crystal; space group; system; theory; remark; formation enthalpy [eV]
SrMg2PtGe; I4mm; neutral Ge vacancy, 25-atom supercell, elemental reference states; r2SCAN; -; 1.58
LaSc3Al8; Cm; neutral Sc vacancy (next to 12 Al and 4 Sc), 36-atom supercell, elemental reference states; HSE06; doubtful: it includes the strain energy of another functional's geometry; 2.67
InGaAsSb; Pmm2; neutral As vacancy (site 1 of 3), 24-atom cell, from the pure elements; LDA; doubtful: it includes the strain energy of another functional's geometry; 2.40
BaIrPtO6; P312; neutral O vacancy, 27-atom supercell, elemental reference states; PBEsol; doubtful; 2.32
Zn3Ga2Se6; R3; neutral Zn vacancy, 44-atom cell, from the pure elements; PBEsol; -; 2.52
PbCdSe2; R3m; neutral Cd vacancy, 28-atom supercell, elemental reference states; MACE-MPA-0 (machine-learned potential); doubtful: it includes the strain energy of another functional's geometry; 1.67
CaRuBi2O8; P2/m; neutral Bi vacancy, 24-atom supercell, elemental reference states; SOGGA; -; 5.63
In4N2PAs; P3m1; neutral N vacancy (site 2 of 2), 32-atom supercell, elemental reference states; r2SCAN; -; 0.80
Zr5S8; C2/m; neutral Zr vacancy (site 1 of 3), 26-atom cell, Zr-rich; r2SCAN; -; 2.30
La2Pt3AgGe4; P-4m2; neutral Ge vacancy (site 2 of 3), 30-atom cell, from the pure elements; PBEsol; -; 1.80
Au6Cu; P4/mmm; neutral Au vacancy (10-fold site), 28-atom cell, Cu-rich; r2SCAN+SOC; doubtful: it includes the strain energy of another functional's geometry; 1.13
Ge4Bi3InTe10; Pm; neutral Ge-on-Te antisite (site 10 of 10), 36-atom supercell, elemental reference states; OFR2; doubtful: it includes the strain energy of another functional's geometry; 1.33
CaLaNi4Ge2; P-6m2; neutral native La interstitial, 32-atom supercell, elemental reference states; PBEsol; -; 1.37
Ca3Mg2Ag; C2/m; neutral B in an interstitial position, 36-atom supercell, elemental reference states; r2SCAN; -; 1.19
ZnIn2GeO6; R3; neutral Cu in an interstitial position, 40-atom supercell, elemental reference states; MACE-MPA-0 (machine-learned potential); -; 2.89
Hf2NbAg; P4/mmm; neutral Nb vacancy, 32-atom supercell, elemental reference states; PBEsol; -; 2.03